Computed values

Within r2SCAN, Sb4(AsO4)3(PO4) (P21/m) is found to have a ΔEf of -1.53 eV/atom.
Within HSE06, CsZnSb (P63/mmc, No. 194) is found to have a computed electronic band gap of 1.14 eV.
SrMgPd (P4/nmm) was studied in PBEsol, where its volumetric mass density equals 4.88 g/cm3 and its density of states at the Fermi energy equals 0.39 per eV per atom.
Within r2SCAN+rVV10, NaAgO2 (Pnma, No. 62) is found to have a ΔEf of -0.80 eV/atom.
(HF)2(NOF3) (Pm, No. 6) was studied in HSE06, where its computed electronic band gap equals 7.21 eV.
Within r2SCAN, HfNiSi (Pnma) is found to have a computed electronic band gap of 0.00 eV.
KCuH3 (I4/mmm) was studied in r2SCAN, where its volume per atom equals 11.8 Å^3/atom.
Within r2SCAN+rVV10, BaAuH (P4/nmm) is found to have a volumetric mass density of 7.84 g/cm3, a ΔE vs. competing phases of 116 meV/atom and a cohesion energy of 3.39 eV/atom.
Measurements on La2CdS4 (Th3P4 type, I-43d) find a band gap of 2.6 eV. Within r2SCAN+rVV10, La2CdS4 (I-42d, No. 122) is found to have a computed electronic band gap of 2.27 eV.
KAsF6 (R-3, No. 148) was studied in r2SCAN+rVV10, where its lowest optical phonon frequency at Γ equals 60 cm^-1 and its maximum zone-center phonon frequency with LO-TO splitting equals 744 cm^-1.
Within the Bethe-Salpeter equation (on r2SCAN's bands), NaGaCl4 (P212121, No. 19) (gap: G0W0) is found to have a BSE-calculated electron–hole binding energy of the lowest-lying spin-singlet exciton of 1.534 eV, a first bright exciton energy above S1 of 110 meV, an energy difference ΔE between the first non-dark singlet state and the lowest singlet state of 9 meV, a total oscillator strength of the lowest bright exciton of 0.17 per nm³, an oscillator strength f of the lowest-energy bright exciton, maximized over light polarization of 0.5 per nm³ and a singlet–triplet energy gap ΔEST of 335.3 meV.
Sr2Hg2PbBi (P3m1, No. 156) was studied in HSE06, where its ΔEf equals -0.56 eV/atom.
Within r2SCAN, LiScO2 (I41/amd, No. 141) is found to have a static dielectric constant of 23.0.
CaNiGa2 (Cmcm, No. 63) was studied in PBEsol, where its net spin moment equals 0.00 Bohr magnetons per atom.
Ce2GeSi3 (P-6m2, No. 187) was studied in PBE, where its volumetric mass density equals 5.94 g/cm3, its ΔE vs. competing phases equals 40 meV/atom, its cohesion energy equals 4.97 eV/atom and its density of states at the Fermi energy equals 1.15 per eV per atom.
Within r2SCAN+rVV10, La3SiCl3 (Pm-3m) is found to have a ΔEf of -1.96 eV/atom.
Cu3Zr5Te12 (P-3m1, No. 164) was studied in r2SCAN, from the Fermi surface, where its ⟨ωp⟩ equals 1.64 eV.
SnF2 (P42/mnm, No. 136) was studied in r2SCAN, where its net spin moment equals 0.00 Bohr magnetons per atom.
BaC4O4 (I4/mcm) was studied in r2SCAN+rVV10, where its volumetric mass density equals 3.35 g/cm3, its ΔE vs. competing phases equals 327 meV/atom and its cohesion energy equals 6.23 eV/atom.
Within r2SCAN+rVV10, LaCuS2 (P21/c, No. 14) (remark: without LO-TO splitting) is found to have a top zone-centre optical mode of 306 cm^-1.
SrIn6Bi (P4/mmm, No. 123) was studied in r2SCAN, where its ΔEf equals -0.22 eV/atom.
BaBi2 (P21/m, No. 11) was studied in PBEsol, quasi-harmonic to first order, where its average linear thermal expansion coefficient at 300 K (PBEsol) equals 17.0 ppm/K, its mean linear CTE (300–1000 K, PBEsol) equals 17.0 ppm/K, its PBEsol Grüneisen parameter γ at 300 K equals 1.31 and its αV BT (300 K, PBEsol) equals 1.51 MPa/K.
Within r2SCAN, averaged at 300 K, InBO2 (R-3c) is found to have an average hole effective mass of 1.17 m0.
SrAgI (P-3m1, No. 164) was studied in r2SCAN+rVV10, where its ΔEf equals -1.02 eV/atom.
Within Boltzmann equation in PET-MAD (on a structure that the potential relaxed and DFT didn't), Ca2HgO3 (R-3m, No. 166) (temperature: 300) is found to have a MLIP-BTE mean free path Λ50 at 50% thermal conductivity accumulation at 300 K of 32.1 nm.
Within r2SCAN, K2Mo4O13 (P6, No. 168) is found to have a ΔEf of -2.16 eV/atom.
Within anisotropic Eliashberg theory in PBEsol, ErNb4C5 (R-3m) is found to have a superconducting critical temperature Tc (anisotropic Migdal–Eliashberg) of 10.4 K.
Sc3ZrIn2N2 (P3m1) was studied in r2SCAN, from the Fermi surface, where its ⟨ωp⟩ equals 3.86 eV.
Within r2SCAN, of the electrons alone, at long wavelengths, CuIn5S8 (F-43m) is found to have a birefringence δ of 0.000 and an index of refraction of 2.728.
Within r2SCAN, Hf2WB2 (P4/mbm) is found to have a volumetric mass density of 14.01 g/cm3, a ΔE vs. competing phases of 84 meV/atom, a cohesion energy of 7.22 eV/atom and a density of states at the Fermi energy of 0.41 per eV per atom.
Within r2SCAN, Zr2TiTaP2 (P-4m2) is found to have a volume per atom of 16.8 Å^3/atom.
Cs2UO4 (I4/mmm) was studied in HSE06, where its computed direct band gap equals 3.81 eV.